Relaxed structures from a DFT study of these cases:
- a C vacancy with added H near the interface of nitrided SiO2 on the polar faces of 4H-SiC
- a C vacancy near the interface of nitrided SiO2 on the polar faces of 4H-SiC

They can include metastable forms and reference structures, such as a clean host or a free molecule. Learned potentials proposed many of the starting structures, and made any amorphous part.

A periodic cell (C82H4N13O62Si122, charge +1), relaxed in r2SCAN:
283
Lattice="11.0972 0 0 -0.4268 11.089 0 -0.4669 -0.38 26.8402" pbc="T T T"
C 8.013 0.705 0.543
C 2.052 2.061 0.715
C 3.312 7.291 0.693
C 0.235 7.951 0.688
C 10.156 2.942 0.798
C 6.368 6.518 0.753
N 5.033 1.383 0.924
C 1.243 5.06 0.869
N 8.406 8.789 0.885
N 5.434 9.57 0.864
N 2.478 10.253 0.943
N 10.572 10.973 0.9
N 7.124 3.614 0.971
N 4.221 4.29 0.975
N 9.281 5.828 1.01
Si 7.134 10.011 1.245
Si 9.757 1.139 1.304
Si 6.71 1.909 1.344
Si 5.055 7.856 1.272
Si 2.022 8.554 1.328
Si 10.076 9.291 1.293
Si 1.605 0.327 1.358
Si 3.784 2.593 1.357
Si 0.79 3.333 1.425
Si 8.806 4.14 1.428
Si 5.87 4.782 1.433
Si 2.971 5.519 1.426
Si 8.079 7.08 1.397
Si 4.168 10.762 1.355
Si -0.128 6.253 1.468
C 9.717 1.137 3.215
C 6.742 1.865 3.237
C 5.023 7.776 3.194
C 2.022 8.502 3.231
C 10.158 9.241 3.213
C 7.163 10.03 3.178
C 4.174 10.738 3.247
C 1.608 0.38 3.252
C 3.741 2.597 3.259
C 0.775 3.336 3.297
C 8.863 4.093 3.3
C 5.885 4.832 3.302
C 2.909 5.569 3.299
C -0.088 6.292 3.325
C 8.01 7.06 3.277
Si 6.729 8.301 3.849
Si 8.871 10.49 3.837
Si 6.316 0.146 3.857
Si 3.317 0.875 3.883
Si 0.334 1.606 3.886
Si 8.441 2.358 3.881
Si 5.455 3.093 3.892
Si 2.482 3.835 3.911
Si 10.579 4.564 3.923
Si 7.586 5.332 3.916
Si 4.612 6.066 3.899
Si 1.622 6.795 3.911
Si 9.72 7.542 3.903
Si 3.741 9.009 3.853
Si 0.754 9.742 3.872
C 8.876 10.482 5.749
C 6.327 0.147 5.754
C 3.326 0.879 5.784
C 0.341 1.606 5.791
C 8.453 2.357 5.778
C 5.461 3.097 5.787
C 2.475 3.843 5.802
C 10.584 4.573 5.81
C 7.587 5.327 5.803
C 4.607 6.066 5.792
C 1.62 6.806 5.814
C 9.718 7.54 5.798
C 6.725 8.285 5.766
C 3.746 9.011 5.767
C 0.761 9.741 5.782
Si 1.627 0.366 6.406
Si 9.726 1.112 6.386
Si 6.747 1.867 6.393
Si 3.754 2.607 6.402
Si 0.769 3.336 6.412
Si 8.866 4.089 6.4
Si 5.879 4.827 6.412
Si 2.904 5.572 6.416
Si -0.097 6.31 6.411
Si 8.006 7.052 6.41
Si 5.023 7.785 6.403
Si 2.047 8.534 6.428
Si 10.151 9.261 6.407
Si 7.169 10.003 6.382
Si 4.197 10.741 6.365
C 4.244 10.754 8.239
C 1.644 0.352 8.318
C 9.73 1.103 8.273
C 6.754 1.878 8.286
C 3.752 2.611 8.291
C 0.766 3.334 8.308
C 8.858 4.096 8.279
C 5.868 4.825 8.308
C 2.898 5.574 8.308
C -0.102 6.318 8.298
C 8.003 7.046 8.312
C 5.015 7.778 8.303
C 10.153 9.262 8.314
C 7.177 9.996 8.281
C 2.051 8.546 8.362
Si -0.079 -0.108 8.936
Si 8.017 0.631 8.915
Si 5.049 1.395 8.892
Si 2.06 2.068 8.901
Si 10.114 2.839 8.865
Si 7.158 3.604 8.925
Si 4.162 4.335 8.944
Si 1.185 5.095 8.896
Si 9.289 5.81 8.93
Si 6.29 6.548 8.938
Si 8.441 8.77 8.931
Si 5.479 9.493 8.899
Si 3.307 7.295 8.959
Si 0.325 8.033 8.951
Si 2.602 10.282 8.965
C 10.081 2.828 10.721
C 7.979 0.632 10.819
C 5.007 1.395 10.787
C 2.052 1.995 10.783
C 7.138 3.602 10.824
C 1.164 5.087 10.768
C 9.261 5.794 10.841
C 6.259 6.544 10.841
C 8.405 8.77 10.832
C 5.435 9.472 10.799
C -0.148 -0.11 10.85
C 4.135 4.335 10.861
C 3.253 7.323 10.883
C 0.242 7.998 10.868
Si 0.72 3.311 11.173
Si 4.133 10.728 11.267
Si 9.671 1.15 11.446
Si 6.698 1.88 11.424
Si 8.854 4.059 11.445
Si 7.975 7.042 11.445
Si 7.115 9.998 11.44
Si 3.708 2.591 11.467
Si 5.86 4.82 11.483
Si 2.83 5.533 11.517
Si -0.147 6.239 11.511
Si 4.985 7.764 11.499
Si 10.08 9.266 11.498
Si 1.866 8.356 11.617
H 1.678 10.038 11.553
Si 1.415 0.438 11.654
C 0.71 3.308 12.899
C 4.044 10.689 13.232
C 9.69 1.163 13.347
C 6.649 1.877 13.289
C 7.975 7.05 13.311
C 7.074 10.001 13.322
C 3.666 2.6 13.369
C 8.876 4.037 13.367
C 5.885 4.824 13.398
C 4.945 7.72 13.419
C 1.92 8.443 13.44
C 10.08 9.3 13.405
C 2.806 5.49 13.45
C -0.152 6.236 13.465
C 1.529 0.417 13.566
Si 6.199 0.149 13.888
Si 8.363 2.345 13.933
Si 2.192 3.719 13.908
Si -0.406 4.373 13.922
Si 7.641 5.322 13.94
Si 3.652 8.973 13.923
Si 3.301 0.877 13.985
Si 0.303 1.847 13.959
Si 5.399 3.119 13.994
Si 9.646 7.569 13.984
Si 6.675 8.262 13.978
Si 8.761 10.543 13.953
Si 4.539 5.954 14.072
Si 1.539 6.688 14.144
Si 0.668 9.724 14.13
C 0.705 3.309 15.225
H 6.693 8.271 15.458
O 3.456 8.966 15.548
N 6.24 0.379 15.64
O 3.61 0.936 15.602
O 8.333 2.162 15.568
O 7.94 5.439 15.551
O 8.505 10.712 15.583
N 5.348 3.087 15.75
O 4.545 5.671 15.708
N 9.486 7.762 15.691
N 1.622 6.78 15.902
N 0.71 9.413 15.858
Si 7.858 0.719 16.185
Si 5.019 1.443 16.281
H 0.686 3.29 16.313
Si 2.124 8.432 16.322
Si 8.968 6.305 16.458
Si 5.002 4.481 16.747
O 10.343 5.434 16.722
Si 10.446 8.759 16.737
Si 0.594 6.242 17.22
O 6.117 5.155 17.723
O 7.826 0.828 17.759
O 3.903 3.913 17.834
O 8.201 6.764 17.77
O 0.011 7.671 17.754
O 2.594 8.411 17.84
O 9.722 9.678 17.846
O 4.868 1.488 17.893
O 1.155 5.639 18.631
Si 6.856 6.334 18.55
O 5.93 7.655 18.713
O 0.267 0.635 18.817
Si 3.976 2.567 18.754
O 2.49 1.978 18.95
Si 9.988 10.469 19.232
Si 7.581 0.372 19.285
Si 2.455 8.843 19.383
O 6 10.319 19.352
O 2.061 10.41 19.375
Si 1.705 0.729 19.567
O 8.98 -0.224 19.783
Si 5.516 8.814 19.774
O 7.425 5.798 19.954
O 3.926 8.756 20.027
O 7.379 1.734 20.125
O 10.134 6.199 20.123
Si 0.674 6.36 20.051
O 1.41 7.827 20.103
O 4.611 2.771 20.213
O -0.401 9.81 20.57
Si 8.799 5.502 20.764
O 8.919 3.874 20.857
O 1.406 0.861 21.165
O 6.214 8.422 21.168
Si 7.899 2.699 21.333
O 1.194 5.635 21.404
Si 5.117 2.606 21.739
Si 0.202 10.674 21.835
O 6.532 3.387 21.89
O 7.611 10.398 22.148
O 5.442 1.069 22.163
O 8.583 6.116 22.232
O 8.624 1.82 22.488
Si 6.614 9.19 22.519
O 3.972 3.12 22.74
O 10.525 0.056 22.781
O 1.26 9.905 22.794
Si 8.964 0.318 22.993
Si 1.302 5.773 23.008
O 5.33 9.81 23.273
O 2.368 6.906 23.441
Si 5.287 0.237 23.544
Si 7.74 6.596 23.503
O 7.351 8.15 23.465
O 1.827 4.364 23.572
O 6.407 5.692 23.667
O -0.088 6.138 23.736
O 3.724 0.215 23.868
Si 3.19 3.656 24.039
Si 2.04 10.349 24.154
O 8.613 0.001 24.56
O 4.605 7.312 24.702
O 6.141 0.879 24.787
O 4.209 4.673 24.779
Si 5.308 5.853 24.829
O 8.644 6.52 24.822
Si 3.006 7.516 24.786
O 2.576 9.048 24.925
O 1.516 0.12 25.131
O 2.672 2.521 25.07
Si 10.14 6.05 25.098
O -0.034 2.153 25.207
O 8.292 2.365 25.346
Si 7.611 0.869 25.506
O 10.01 4.466 25.464
Si 1.443 1.645 25.677
Si 9.757 2.909 25.816
O 2.542 6.697 26.121
O -0.27 7.145 26.122
O 6.148 5.851 26.206
H 0.818 4.687 26.618

A periodic cell (C82H4N13O62Si122, charge +1), relaxed in r2SCAN:
283
Lattice="11.0972 0 0 -0.4268 11.089 0 -0.4669 -0.38 26.8402" pbc="T T T"
C 7.986 0.704 0.535
C 2.026 2.061 0.707
C 6.344 6.516 0.746
C 3.288 7.289 0.682
C 0.21 7.95 0.676
C 10.13 2.942 0.789
N 5.008 1.381 0.912
C 1.217 5.06 0.854
N 8.377 8.785 0.874
N 5.408 9.567 0.853
N 2.451 10.252 0.93
N 10.543 10.972 0.887
N 7.098 3.612 0.963
N 4.197 4.287 0.962
N 9.252 5.825 1
Si 7.107 10.008 1.235
Si 1.576 0.326 1.343
Si 9.728 1.137 1.293
Si 6.683 1.907 1.335
Si 3.759 2.592 1.344
Si 5.031 7.853 1.261
Si 1.995 8.552 1.314
Si 10.046 9.289 1.279
Si 4.142 10.76 1.34
Si 0.765 3.335 1.412
Si 8.779 4.137 1.421
Si 5.845 4.779 1.425
Si 2.948 5.515 1.411
Si 8.051 7.077 1.393
Si -0.157 6.251 1.453
C 1.578 0.38 3.235
C 9.683 1.135 3.202
C 6.714 1.862 3.229
C 3.716 2.595 3.245
C 4.999 7.771 3.183
C 1.994 8.495 3.213
C 10.125 9.239 3.198
C 7.135 10.027 3.169
C 4.148 10.735 3.231
C 0.748 3.339 3.282
C 8.834 4.089 3.295
C 5.859 4.829 3.296
C 2.887 5.562 3.283
C -0.12 6.287 3.307
C 7.983 7.057 3.273
Si 6.289 0.144 3.846
Si 6.702 8.298 3.844
Si 3.715 9.004 3.832
Si 0.721 9.738 3.846
Si 8.841 10.487 3.83
Si 3.29 0.874 3.862
Si 0.297 1.611 3.86
Si 8.41 2.355 3.878
Si 5.429 3.09 3.886
Si 2.456 3.829 3.9
Si 10.549 4.562 3.913
Si 7.559 5.329 3.913
Si 4.586 6.063 3.891
Si 1.592 6.78 3.883
Si 9.693 7.539 3.894
C 6.301 0.144 5.743
C 3.718 9.002 5.742
C 0.727 9.736 5.747
C 8.842 10.48 5.748
C 3.295 0.877 5.758
C 0.293 1.618 5.752
C 8.416 2.353 5.782
C 5.435 3.093 5.785
C 2.451 3.833 5.793
C 10.552 4.569 5.802
C 7.56 5.325 5.802
C 4.582 6.064 5.788
C 1.587 6.777 5.773
C 9.692 7.537 5.789
C 6.698 8.283 5.763
Si 1.572 0.384 6.335
Si 4.172 10.738 6.332
Si 9.694 1.11 6.383
Si 6.712 1.86 6.402
Si 3.73 2.599 6.397
Si 0.739 3.335 6.4
Si 8.836 4.085 6.402
Si 5.854 4.825 6.413
Si 2.878 5.563 6.404
Si -0.125 6.304 6.401
Si 7.981 7.051 6.409
Si 4.996 7.786 6.399
Si 2.007 8.496 6.356
Si 10.122 9.259 6.396
Si 7.134 10 6.389
C 1.574 0.383 8.21
C 2.004 8.491 8.249
C 4.188 10.743 8.209
C 9.701 1.1 8.278
C 6.71 1.862 8.308
C 3.733 2.601 8.293
C 0.744 3.33 8.297
C 8.831 4.089 8.284
C 5.847 4.824 8.312
C 2.878 5.568 8.299
C -0.126 6.312 8.292
C 7.982 7.048 8.313
C 4.99 7.783 8.307
C 10.125 9.262 8.307
C 7.128 9.996 8.301
Si 2.462 10.243 8.672
Si -0.093 -0.109 8.925
Si 7.994 0.628 8.929
Si 4.997 1.358 8.916
Si 2.041 2.061 8.885
Si 10.098 2.836 8.867
Si 7.131 3.594 8.933
Si 4.143 4.33 8.946
Si 1.166 5.091 8.891
Si 9.27 5.809 8.93
Si 6.27 6.551 8.941
Si 3.281 7.295 8.938
Si 0.305 8.032 8.933
Si 8.413 8.775 8.937
Si 5.411 9.506 8.921
H 2.548 10.271 10.12
C 10.089 2.829 10.723
C 7.997 0.63 10.838
C 4.962 1.342 10.839
C 2.061 2.003 10.771
C 7.128 3.593 10.836
C 1.165 5.092 10.762
C 9.273 5.809 10.841
C 6.263 6.554 10.847
C 8.399 8.786 10.843
C -0.055 -0.116 10.857
C 4.136 4.337 10.867
C 3.256 7.326 10.871
C 0.295 8.046 10.866
C 5.349 9.503 10.851
Si 0.732 3.309 11.17
Si 8.863 4.063 11.446
Si 7.983 7.05 11.45
Si 9.727 1.143 11.454
Si 6.704 1.865 11.457
Si 3.698 2.602 11.487
Si 5.86 4.825 11.49
Si 2.829 5.548 11.51
Si -0.117 6.267 11.505
Si 4.975 7.759 11.512
Si 10.11 9.282 11.5
Si 7.104 10.012 11.472
Si 1.947 8.451 11.631
Si 4.158 10.753 11.59
Si 1.589 0.388 11.672
C 0.735 3.317 12.897
C 6.679 1.881 13.326
C 7.994 7.059 13.316
C 9.725 1.169 13.351
C 3.685 2.607 13.401
C 8.897 4.051 13.366
C 5.899 4.833 13.404
C 2.819 5.507 13.447
C 4.961 7.726 13.435
C 10.113 9.312 13.414
C 7.102 10.011 13.36
C 4.133 10.713 13.443
C -0.13 6.254 13.459
C 1.958 8.475 13.466
C 1.575 0.425 13.615
Si 8.405 2.36 13.943
Si 2.208 3.739 13.916
Si -0.381 4.387 13.915
Si 7.657 5.331 13.942
Si 6.269 0.168 13.999
Si 0.34 1.854 13.956
Si 5.424 3.132 14.017
Si 9.669 7.581 13.986
Si 6.697 8.262 13.994
Si 3.687 8.971 14.002
Si 8.801 10.554 13.97
Si 3.33 0.903 14.092
Si 4.551 5.961 14.076
Si 1.555 6.707 14.146
Si 0.7 9.739 14.156
C 0.722 3.328 15.223
H 6.706 8.26 15.474
O 8.402 2.196 15.581
O 7.944 5.448 15.554
O 3.487 8.92 15.618
O 8.56 10.742 15.602
N 6.319 0.423 15.732
O 3.652 0.989 15.702
O 4.547 5.684 15.712
N 9.501 7.767 15.695
N 5.391 3.115 15.774
N 1.622 6.769 15.911
N 0.731 9.409 15.885
Si 7.944 0.764 16.233
Si 5.084 1.485 16.345
H 0.701 3.313 16.312
Si 2.129 8.409 16.357
Si 8.975 6.311 16.461
O 10.342 5.431 16.73
Si 5.009 4.505 16.76
Si 10.458 8.76 16.752
Si 0.594 6.233 17.229
O 6.118 5.181 17.735
O 7.939 0.882 17.806
O 3.904 3.933 17.839
O 8.212 6.778 17.773
O 0.014 7.665 17.767
O 2.594 8.374 17.876
O 9.729 9.677 17.862
O 4.946 1.546 17.957
O 1.154 5.636 18.643
Si 6.866 6.357 18.554
O 5.947 7.683 18.704
O 0.292 0.633 18.823
Si 3.999 2.604 18.784
O 2.529 1.972 18.971
Si 10.008 10.471 19.243
Si 7.625 0.396 19.313
O 6.037 10.345 19.341
Si 2.473 8.839 19.408
O 2.077 10.405 19.38
Si 1.729 0.727 19.576
O 9.012 -0.216 19.826
Si 5.542 8.843 19.767
O 7.431 5.814 19.956
O 3.954 8.781 20.036
O 10.139 6.218 20.135
Si 0.68 6.362 20.062
O 1.434 7.82 20.136
O 7.4 1.748 20.161
O 4.619 2.849 20.241
O -0.375 9.799 20.57
Si 8.801 5.527 20.774
O 8.922 3.901 20.887
O 1.417 0.856 21.174
O 6.249 8.443 21.155
Si 7.915 2.718 21.367
O 1.191 5.62 21.409
Si 5.123 2.631 21.761
Si 0.211 10.667 21.838
O 6.545 3.391 21.935
O 5.421 1.08 22.15
O 8.572 6.16 22.232
O 7.586 10.435 22.17
O 8.656 1.839 22.512
Si 6.604 9.209 22.517
O 10.526 0.039 22.778
O 3.974 3.13 22.764
O 1.266 9.897 22.798
Si 8.973 0.329 23.008
Si 1.292 5.776 23.011
O 5.294 9.809 23.241
O 2.352 6.918 23.437
Si 5.271 0.24 23.527
Si 7.723 6.622 23.504
O 7.332 8.177 23.479
O 1.821 4.374 23.588
O 6.391 5.714 23.659
O -0.104 6.138 23.729
O 3.712 0.228 23.873
Si 3.182 3.665 24.055
Si 2.034 10.354 24.158
O 8.628 0.01 24.576
O 4.59 7.321 24.706
O 6.139 0.867 24.766
O 4.201 4.681 24.794
Si 5.297 5.863 24.828
O 8.627 6.533 24.821
Si 2.991 7.523 24.784
O 2.57 9.056 24.934
O 1.498 0.126 25.123
O 2.655 2.526 25.078
Si 10.121 6.053 25.088
O -0.056 2.159 25.198
O 8.265 2.371 25.342
Si 7.598 0.868 25.502
O 9.983 4.47 25.454
Si 1.42 1.65 25.671
Si 9.732 2.912 25.807
O 2.519 6.696 26.11
O -0.287 7.146 26.111
O 6.142 5.86 26.201
H 0.794 4.688 26.603

A periodic cell (C82H4N13O62Si122, charge +2, net moment 1 μB), relaxed in r2SCAN:
283
Lattice="11.0972 0 0 -0.4268 11.089 0 -0.4669 -0.38 26.8402" pbc="T T T"
C 7.987 0.703 0.54
C 2.027 2.059 0.709
C 6.346 6.514 0.747
C 3.288 7.288 0.685
C 0.211 7.949 0.678
C 10.131 2.94 0.791
N 5.008 1.379 0.919
C 1.218 5.058 0.859
N 8.378 8.786 0.881
N 5.409 9.567 0.859
N 2.453 10.251 0.937
N 10.545 10.971 0.894
N 7.098 3.609 0.969
N 4.197 4.285 0.969
N 9.253 5.824 1.006
Si 7.108 10.009 1.235
Si 1.578 0.326 1.343
Si 9.73 1.137 1.293
Si 6.685 1.904 1.336
Si 3.759 2.59 1.344
Si 5.032 7.852 1.259
Si 1.996 8.551 1.315
Si 10.048 9.289 1.278
Si 4.143 10.759 1.341
Si 0.766 3.332 1.412
Si 8.78 4.135 1.419
Si 5.846 4.778 1.424
Si 2.949 5.515 1.412
Si 8.053 7.076 1.391
Si -0.155 6.25 1.453
C 1.58 0.379 3.242
C 9.686 1.133 3.208
C 6.714 1.859 3.236
C 4.999 7.771 3.187
C 1.996 8.496 3.221
C 10.128 9.238 3.203
C 7.135 10.027 3.176
C 4.148 10.734 3.239
C 3.717 2.593 3.252
C 0.749 3.335 3.288
C 8.835 4.088 3.296
C 5.86 4.828 3.299
C 2.887 5.562 3.288
C -0.117 6.286 3.313
C 7.984 7.057 3.275
Si 6.703 8.297 3.842
Si 3.716 9.003 3.834
Si 0.723 9.738 3.849
Si 8.842 10.486 3.828
Si 6.287 0.142 3.851
Si 3.291 0.872 3.865
Si 0.3 1.607 3.864
Si 8.411 2.353 3.876
Si 5.43 3.09 3.884
Si 2.457 3.828 3.898
Si 10.55 4.56 3.91
Si 7.561 5.328 3.909
Si 4.587 6.063 3.889
Si 1.594 6.782 3.885
Si 9.693 7.538 3.891
C 6.294 0.141 5.76
C 3.296 0.875 5.771
C 0.3 1.612 5.767
C 8.418 2.351 5.782
C 5.436 3.093 5.787
C 2.451 3.833 5.796
C 10.553 4.568 5.803
C 7.561 5.324 5.802
C 4.583 6.063 5.79
C 1.589 6.782 5.786
C 9.692 7.537 5.791
C 6.699 8.282 5.766
C 3.718 9.002 5.755
C 0.729 9.736 5.76
C 8.842 10.48 5.75
Si 1.58 0.377 6.348
Si 4.163 10.734 6.346
Si 9.694 1.109 6.379
Si 6.714 1.862 6.396
Si 3.731 2.601 6.393
Si 0.74 3.335 6.395
Si 8.837 4.084 6.395
Si 5.856 4.824 6.407
Si 2.88 5.561 6.399
Si -0.126 6.302 6.395
Si 7.982 7.049 6.404
Si 4.999 7.783 6.395
Si 2.01 8.503 6.366
Si 10.12 9.257 6.392
Si 7.136 9.998 6.384
C 1.584 0.373 8.252
C 9.7 1.102 8.277
C 6.714 1.864 8.305
C 3.734 2.603 8.295
C 0.742 3.332 8.298
C 8.832 4.089 8.282
C 5.849 4.823 8.311
C 2.879 5.564 8.297
C -0.128 6.309 8.289
C 7.983 7.046 8.313
C 4.993 7.78 8.309
C 2.007 8.499 8.287
C 10.124 9.262 8.309
C 7.133 9.995 8.299
C 4.176 10.738 8.252
Si 2.462 10.238 8.736
Si -0.105 -0.107 8.92
Si 7.994 0.629 8.922
Si 5.006 1.37 8.907
Si 2.039 2.074 8.88
Si 10.095 2.838 8.862
Si 7.134 3.596 8.926
Si 4.147 4.33 8.94
Si 1.165 5.092 8.884
Si 9.268 5.806 8.924
Si 6.274 6.547 8.937
Si 3.289 7.282 8.931
Si 0.295 8.023 8.925
Si 8.414 8.771 8.931
Si 5.426 9.498 8.913
H 2.557 10.255 10.288
C 10.084 2.834 10.722
C 7.991 0.632 10.834
C 4.978 1.365 10.828
C 2.056 2.035 10.766
C 7.132 3.601 10.833
C 1.163 5.1 10.759
C 9.266 5.805 10.839
C 6.265 6.552 10.845
C 8.408 8.782 10.839
C 5.382 9.488 10.84
C -0.083 -0.109 10.852
C 4.143 4.332 10.863
C 3.271 7.298 10.863
C 0.275 8.031 10.856
Si 0.719 3.332 11.168
Si 8.86 4.066 11.449
Si 9.703 1.156 11.455
Si 6.718 1.884 11.455
Si 3.702 2.61 11.488
Si 5.863 4.827 11.492
Si 2.833 5.522 11.511
Si -0.135 6.25 11.508
Si 7.982 7.049 11.45
Si 4.986 7.749 11.515
Si 10.105 9.282 11.503
Si 7.13 10.008 11.471
Si 1.914 8.293 11.613
Si 4.305 10.79 11.557
Si 1.473 0.509 11.662
C 0.728 3.322 12.897
C 6.676 1.886 13.321
C 7.991 7.06 13.314
C 9.717 1.172 13.352
C 3.683 2.612 13.392
C 8.894 4.051 13.37
C 5.899 4.833 13.404
C 2.818 5.504 13.445
C 4.961 7.724 13.429
C 1.956 8.485 13.42
C 10.105 9.313 13.406
C 7.1 10.011 13.355
C 4.118 10.712 13.384
C -0.134 6.254 13.459
C 1.572 0.425 13.575
Si 2.204 3.737 13.917
Si -0.389 4.389 13.923
Si 7.655 5.334 13.947
Si 6.271 0.172 13.989
Si 0.326 1.861 13.958
Si 8.398 2.363 13.952
Si 5.421 3.135 14.021
Si 9.662 7.582 13.989
Si 6.697 8.262 13.996
Si 3.685 8.969 13.967
Si 8.795 10.555 13.973
Si 3.328 0.908 14.057
Si 4.55 5.957 14.082
Si 1.552 6.7 14.146
Si 0.691 9.737 14.13
C 0.724 3.325 15.226
H 6.699 8.263 15.475
O 8.387 2.191 15.584
O 7.949 5.454 15.554
O 3.471 8.947 15.578
O 8.548 10.741 15.6
N 6.3 0.416 15.716
O 3.644 0.971 15.665
O 4.542 5.679 15.712
N 9.494 7.779 15.691
N 5.377 3.111 15.771
N 1.631 6.787 15.898
N 0.728 9.419 15.853
Si 7.926 0.757 16.237
Si 5.063 1.478 16.338
H 0.706 3.301 16.314
Si 2.128 8.432 16.348
Si 8.977 6.32 16.464
O 10.354 5.446 16.709
Si 10.457 8.776 16.741
Si 5.01 4.505 16.769
Si 0.601 6.247 17.224
O 6.126 5.185 17.725
O 0.025 7.683 17.746
O 7.908 0.873 17.805
O 3.907 3.932 17.843
O 8.216 6.783 17.774
O 9.741 9.697 17.849
O 4.915 1.531 17.943
O 2.601 8.411 17.859
O 1.159 5.646 18.632
Si 6.869 6.359 18.56
O 5.949 7.682 18.707
O 0.287 0.644 18.83
Si 3.993 2.6 18.791
O 2.517 1.985 18.98
Si 10.009 10.476 19.245
Si 7.616 0.39 19.322
O 6.025 10.344 19.347
Si 2.471 8.852 19.403
O 2.078 10.418 19.381
Si 1.723 0.736 19.589
O 9.004 -0.233 19.814
Si 5.538 8.839 19.774
O 7.437 5.807 19.954
O 3.949 8.775 20.031
O 10.144 6.213 20.125
Si 0.683 6.365 20.061
O 1.429 7.827 20.113
O 7.408 1.747 20.162
O 4.632 2.835 20.238
O -0.373 9.801 20.568
Si 8.808 5.524 20.776
O 8.93 3.898 20.89
O 1.413 0.858 21.185
O 6.244 8.439 21.161
Si 7.922 2.717 21.372
O 1.2 5.631 21.407
Si 5.13 2.626 21.764
Si 0.21 10.662 21.844
O 6.551 3.39 21.935
O 5.43 1.077 22.154
O 8.578 6.163 22.23
O 7.582 10.435 22.167
O 8.662 1.837 22.515
Si 6.604 9.208 22.522
O 10.523 0.027 22.784
O 3.978 3.126 22.763
O 1.266 9.891 22.8
Si 8.971 0.324 23.01
Si 1.3 5.777 23.011
O 5.296 9.807 23.25
O 2.36 6.918 23.441
Si 5.271 0.237 23.531
Si 7.728 6.623 23.504
O 7.339 8.177 23.481
O 1.826 4.372 23.581
O 6.395 5.715 23.66
O -0.097 6.136 23.73
O 3.711 0.227 23.872
Si 3.186 3.663 24.053
Si 2.036 10.351 24.16
O 8.623 0.007 24.578
O 4.595 7.319 24.72
O 6.134 0.867 24.774
O 4.205 4.679 24.795
Si 5.301 5.86 24.828
O 8.632 6.532 24.822
Si 2.996 7.522 24.788
O 2.574 9.055 24.94
O 1.501 0.123 25.128
O 2.657 2.528 25.081
Si 10.126 6.052 25.087
O -0.055 2.155 25.201
O 8.265 2.371 25.347
Si 7.596 0.868 25.501
O 9.988 4.47 25.461
Si 1.423 1.648 25.668
Si 9.734 2.911 25.805
O 2.518 6.695 26.115
O -0.284 7.143 26.116
O 6.147 5.851 26.205
H 0.794 4.685 26.609
